With transition-state theory on ωB97M-V//r2SCAN+rVV10, we obtain for tetrakis(dimethylamido)hafnium adsorbed on a full inhibitor layer of aniline (bound by aniline → C6H6N* + H*; 1.7 per nm²), less one molecule per cell, on amorphous HfO2 with no terminating surface groups (lateral cell area: 1.19 nm²) (remark: not checked against measurements; one patch of a glass that a learned potential made; the reference layer relaxed to a lower form; with estimated vibrations) an Ea(molecular desorption, 250 °C) in the Arrhenius rate law of 3.37 eV, a base-10 logarithm of the rate constant for desorption of the intact molecule in s⁻¹ at 150 °C of -17.2, a base-10 logarithm of the rate constant for desorption of the intact molecule in s⁻¹ at 250 °C of -9.5 and a base-10 logarithm of the rate constant for desorption of the intact molecule in s⁻¹ at 350 °C of -4.3.